Compound & Symmetry & Case & Functional & Remark & DOS near E$_F$ (about ±0.2 eV) [states/eV per atom] \\
\hline
tetragonal Tl$_2$AsBi & I$\bar{4}$2d, no. 122 & at the lattice parameters of In$_2$AsBi & WC & - & 0.139 \\
cubic W$_3$Au & Pm$\bar{3}$n, no. 223 & uniaxial strain ε = +0.8% along [111] & r2SCAN+SOC & doubtful & 0.647 \\